crystal & space group & system & method & remark & specific surface energy [J/m2] \\
\hline
Li$_3$Ga$_2$AlO$_6$ & C2/m, No. 12 & (0 1 0) facet, 13.0 Å film & PBE & doubtful: it includes the strain energy of another functional's geometry & 1.69 \\
NaIn & Pm$\bar{3}$m, No. 221 & (1 1 0) facet, 10.7 Å film & PBE & - & 0.19 \\